Computed values

Co on C's site in 4H-SiC (space group P63mc) (4H polytype, quasi-cubic (k) C site, charge +1, Co relaxed off the site, like an interstitial beside a vacancy, no free-carrier scattering, 1e20 defects/cm³, 300 K, relaxation-time approximation) was studied in PBEsol (partly with r²SCAN force constants) + T-matrix and Boltzmann transport (remark: the same calculation in r2SCAN missed its lab check on dopants that give free carriers; the defect's scattering is probably a little low; from a small supercell, whose images affect the defect strongly; rough, as a distortion around the defect is nearly unstable), where its phonon frequency (below which 50% of the heat is carried) equals 3.4 THz and its phonon mean free path (below which 50% of the heat is carried) equals 310 nm. Within PBEsol (partly with r²SCAN force constants) + T-matrix and Boltzmann transport, a Sn substitutional on Ga in corundum-type gallia (defect charge +1, conc. 1E20 cm-3, temp. 300 K, relaxation-time approx., w/o free-carrier scattering) (remark: the same calculation in r2SCAN missed its lab check on dopants that give free carriers; the defect's scattering is probably a little low) is found to have a phonon frequency (below which 50% of the heat is carried) of 2.5 THz and a phonon mean free path (below which 50% of the heat is carried) of 64 nm. P on N's site in wurtzite AlN (space group P63mc) (neutral, 1e20 defects/cm³, 300 K, relaxation-time approximation) was studied in HSE06 (partly with r²SCAN force constants) + T-matrix and Boltzmann transport (remark: the same calculation in r2SCAN missed its lab check), where its phonon frequency (below which 50% of the heat is carried) equals 3.4 THz and its phonon mean free path (below which 50% of the heat is carried) equals 510 nm. V on Ga's site in ZnInGaO4 (space group R3m) (ordered model, charge +2, no free-carrier scattering, 1e20 defects/cm³, 300 K, relaxation-time approximation) was studied in HSE06 (partly with r²SCAN force constants) + T-matrix and Boltzmann transport (remark: the same calculation in r2SCAN missed its lab check on dopants that give free carriers; the defect's scattering is probably a little low; the real, disordered material conducts heat much less well), where its phonon frequency (below which 50% of the heat is carried) equals 1.7 THz and its phonon mean free path (below which 50% of the heat is carried) equals 200 nm. Within HSE06 (partly with r²SCAN force constants) + T-matrix and Boltzmann transport, a Ti substitutional on In in cubic indium(III) phosphide (space group F4̄3m, No. 216) (defect charge +1, conc. 1E20 cm-3, temp. 300 K, relaxation-time approx., w/o free-carrier scattering) (remark: the same calculation in r2SCAN missed its lab check on dopants that give free carriers; the defect's scattering is probably a little low) is found to have a phonon frequency (below which 50% of the heat is carried) of 1.2 THz and a phonon mean free path (below which 50% of the heat is carried) of 460 nm. A Sn substitutional on Sb in zinc-blende aluminium antimonide (defect charge -1, conc. 1E20 cm-3, temp. 300 K, relaxation-time approx., w/o free-carrier scattering) was studied in r²SCAN + T-matrix and Boltzmann transport (remark: this method missed its lab check on dopants that give free carriers; the defect's scattering is probably a little low; the change in the bonds probably reaches beyond the atoms calculated), where its phonon frequency (below which 50% of the heat is carried) equals 1.7 THz and its phonon mean free path (below which 50% of the heat is carried) equals 380 nm. Within r²SCAN + T-matrix and Boltzmann transport, substitutional Ag in c-elemental silicon (defect charge +1, conc. 1E20 cm-3, temp. 300 K, relaxation-time approx., w/o free-carrier scattering) (remark: this method missed its lab check on dopants that give free carriers; may not be converged in the phonon mesh; rough, as its electronic state depends on the k-points; sensitive to a small gap between the defect's levels) is found to have a phonon frequency (below which 50% of the heat is carried) of 3.5 THz and a phonon mean free path (below which 50% of the heat is carried) of 55 nm. A Ge substitutional on As in zinc-blende indium(III) arsenide (defect charge -1, conc. 1E20 cm-3, temp. 300 K, relaxation-time approx., w/o free-carrier scattering) was studied in PBEsol (partly with r²SCAN force constants) + T-matrix and Boltzmann transport (remark: the same calculation in r2SCAN missed its lab check on dopants that give free carriers; the defect's scattering is probably a little low; the change in the bonds probably reaches beyond the atoms calculated; the host's gap nearly or wholly closes in this functional), where its phonon frequency (below which 50% of the heat is carried) equals 1.0 THz and its phonon mean free path (below which 50% of the heat is carried) equals 330 nm. wurtzite ZnO (space group P63mc) (300 K, relaxation-time approximation) was studied in r²SCAN + Boltzmann transport (3- and 4-phonon and isotope scattering), where its phonon frequency (below which 10% of the heat is carried) equals 0.88 THz, its phonon frequency (below which 50% of the heat is carried) equals 2.3 THz and its phonon frequency (below which 90% of the heat is carried) equals 4.8 THz. Fe in an interstitial position in diamond-cubic germanium (defect density 1e20 cm-3, +1 charge state, 3 unpaired spins, 300 K, BTE-RTA, electron-phonon scattering not included) was studied in HSE06 (partly with r²SCAN force constants) + T-matrix and Boltzmann transport (remark: the same calculation in r2SCAN missed its lab check on dopants that give free carriers; leaves out scattering by the defect's spin or reorientation; rough, as its electronic state depends on the k-points; rough, as an atom is too loosely held to be harmonic), where its phonon frequency (below which 50% of the heat is carried) equals 0.99 THz and its phonon mean free path (below which 50% of the heat is carried) equals 590 nm. A Sn substitutional on B in zinc-blende boron nitride (defect charge +1, conc. 1E20 cm-3, temp. 300 K, relaxation-time approx., w/o free-carrier scattering) was studied in PBEsol (partly with r²SCAN force constants) + T-matrix and Boltzmann transport (remark: the same calculation in r2SCAN missed its lab check on dopants that give free carriers; the defect's scattering is probably a little low; from a small supercell, whose images affect the defect strongly), where its phonon frequency (below which 50% of the heat is carried) equals 12 THz and its phonon mean free path (below which 50% of the heat is carried) equals 82 nm. A vanadium substitutional on Hf in m-hafnium dioxide (defect charge +1, conc. 1E20 cm-3, temp. 300 K, relaxation-time approx., w/o free-carrier scattering) was studied in PBEsol (partly with r²SCAN force constants) + T-matrix and Boltzmann transport (remark: the same calculation in r2SCAN missed its lab check on dopants that give free carriers; the defect's scattering is probably a little low; the host's anharmonic force constants fit less well than usual), where its phonon frequency (below which 50% of the heat is carried) equals 2.1 THz and its phonon mean free path (below which 50% of the heat is carried) equals 40 nm. Within PBEsol (partly with r²SCAN force constants) + T-matrix and Boltzmann transport, Mn on Mg's site in MgO (space group Fm-3m) (neutral, 5 unpaired electrons, 1e20 defects/cm³, 300 K, relaxation-time approximation) (remark: the same calculation in r2SCAN missed its lab check; leaves out scattering by the defect's spin or reorientation) is found to have a phonon frequency (below which 50% of the heat is carried) of 6.6 THz and a phonon mean free path (below which 50% of the heat is carried) of 28 nm. Within HSE06 (partly with r²SCAN force constants) + T-matrix and Boltzmann transport, substitutional Au in cubic diamond (carbon) (defect density 1e20 cm-3, -1 charge state, 2 unpaired spins, 300 K, BTE-RTA, electron-phonon scattering not included) (remark: the same calculation in r2SCAN missed its lab check on dopants that give free carriers; leaves out scattering by the defect's spin or reorientation; rough, as its spin state depends on the k-points) is found to have a phonon frequency (below which 50% of the heat is carried) of 17 THz and a phonon mean free path (below which 50% of the heat is carried) of 69 nm. Within r²SCAN + T-matrix and Boltzmann transport, a Nb substitutional on Sn in tetragonal rutile stannic oxide (defect charge +1, conc. 1E20 cm-3, temp. 300 K, relaxation-time approx., w/o free-carrier scattering) (remark: this method missed its lab check on dopants that give free carriers; the defect's scattering is probably a little low; the change in the bonds probably reaches beyond the atoms calculated) is found to have a phonon frequency (below which 50% of the heat is carried) of 2.9 THz and a phonon mean free path (below which 50% of the heat is carried) of 78 nm. Within PBEsol (partly with r²SCAN force constants) + T-matrix and Boltzmann transport, C on As's site in zinc-blende GaAs (space group F-43m) (charge -1, no free-carrier scattering, 1e20 defects/cm³, 300 K, relaxation-time approximation) (remark: the same calculation in r2SCAN missed its lab check on dopants that give free carriers; the defect's scattering is probably a little low) is found to have a phonon frequency (below which 50% of the heat is carried) of 1.4 THz and a phonon mean free path (below which 50% of the heat is carried) of 270 nm. A vacancy on P's site in zinc-blende gallium(III) phosphide (space group F4̄3m, No. 216) (defect charge +3, conc. 1E20 cm-3, temp. 300 K, relaxation-time approx., w/o free-carrier scattering) was studied in r²SCAN + T-matrix and Boltzmann transport (remark: this method missed its lab check on dopants that give free carriers; the defect's scattering is probably a little low; a lower structure may have been missed; this charge state may not be the stable one), where its phonon frequency (below which 50% of the heat is carried) equals 1.2 THz and its phonon mean free path (below which 50% of the heat is carried) equals 410 nm. Within HSE06 (partly with r²SCAN force constants) + T-matrix and Boltzmann transport, a vanadium substitutional on Si in β-trisilicon tetranitride (defect density 1e20 cm-3, -1 charge state, 2 unpaired spins, 300 K, BTE-RTA, electron-phonon scattering not included) (remark: the same calculation in r2SCAN missed its lab check on dopants that give free carriers; the defect's scattering is probably a little low; leaves out scattering by the defect's spin or reorientation; this method makes the pure crystal's conductivity far too high) is found to have a phonon frequency (below which 50% of the heat is carried) of 2.7 THz and a phonon mean free path (below which 50% of the heat is carried) of 370 nm. A Ca substitutional on Ge in zinc-blende Ge₀.₅Si₀.₅ (relaxation time approximation at 300 K, ordered supercell, defect charge -2, Ca displaced from the lattice site after relaxation, defect density 1e20 cm^-3, excluding scattering by free carriers) was studied in HSE06 (partly with r²SCAN force constants) + T-matrix and Boltzmann transport (remark: the same calculation in r2SCAN missed its lab check on dopants that give free carriers; from a small supercell, whose images affect the defect strongly; the real, disordered material conducts heat much less well), where its phonon frequency (below which 50% of the heat is carried) equals 1.1 THz and its phonon mean free path (below which 50% of the heat is carried) equals 930 nm. In on Al's site in zinc-blende AlAs (space group F-43m) (neutral, 1e20 defects/cm³, 300 K, relaxation-time approximation) was studied in PBEsol (partly with r²SCAN force constants) + T-matrix and Boltzmann transport (remark: the same calculation in r2SCAN missed its lab check), where its phonon frequency (below which 50% of the heat is carried) equals 2.3 THz and its phonon mean free path (below which 50% of the heat is carried) equals 140 nm. Within PBEsol (partly with r²SCAN force constants) + T-matrix and Boltzmann transport, a Na substitutional on Al in zinc-blende aluminium phosphide (space group F4̄3m, No. 216) (defect charge -2, conc. 1E20 cm-3, temp. 300 K, relaxation-time approx., w/o free-carrier scattering) (remark: the same calculation in r2SCAN missed its lab check on dopants that give free carriers; the defect's scattering is probably a little low) is found to have a phonon frequency (below which 50% of the heat is carried) of 2.5 THz and a phonon mean free path (below which 50% of the heat is carried) of 140 nm. Within r²SCAN + T-matrix and Boltzmann transport, Al on B's site in cubic BAs (space group F-43m) (neutral, 1e20 defects/cm³, 300 K, relaxation-time approximation) (remark: this method missed its lab check) is found to have a phonon frequency (below which 50% of the heat is carried) of 3.4 THz and a phonon mean free path (below which 50% of the heat is carried) of 260 nm. A Br substitutional on N in wurtzite gallium(III) nitride (space group P6₃mc, No. 186) (defect charge +2, conc. 1E20 cm-3, temp. 300 K, relaxation-time approx., w/o free-carrier scattering) was studied in r²SCAN + T-matrix and Boltzmann transport (remark: this method missed its lab check on dopants that give free carriers; the defect's scattering is probably a little low), where its phonon frequency (below which 50% of the heat is carried) equals 1.8 THz and its phonon mean free path (below which 50% of the heat is carried) equals 1100 nm. F on O's site in wurtzite BeO (space group P63mc) (charge +1, no free-carrier scattering, 1e20 defects/cm³, 300 K, relaxation-time approximation) was studied in HSE06 (partly with r²SCAN force constants) + T-matrix and Boltzmann transport (remark: the same calculation in r2SCAN missed its lab check on dopants that give free carriers; the defect's scattering is probably a little low), where its phonon frequency (below which 50% of the heat is carried) equals 9.3 THz and its phonon mean free path (below which 50% of the heat is carried) equals 63 nm. Within r²SCAN + T-matrix and Boltzmann transport, a F substitutional on P in cubic boron monophosphide (+1 charge state, 1 unpaired spin, F displaced from the lattice site, 1×10²⁰ defects per cm³, at 300 K, within the relaxation time approximation, without phonon-carrier scattering) (remark: this method missed its lab check on dopants that give free carriers; leaves out scattering by the defect's spin or reorientation) is found to have a phonon frequency (below which 50% of the heat is carried) of 2.9 THz and a phonon mean free path (below which 50% of the heat is carried) of 580 nm. Within r²SCAN + T-matrix and Boltzmann transport, a Se substitutional on O in α-aluminium oxide (space group R3̄c, No. 167) (neutral defects, 1 × 10²⁰ cm⁻³, 300 K, RTA) (remark: this method missed its lab check) is found to have a phonon frequency (below which 50% of the heat is carried) of 3.9 THz and a phonon mean free path (below which 50% of the heat is carried) of 47 nm.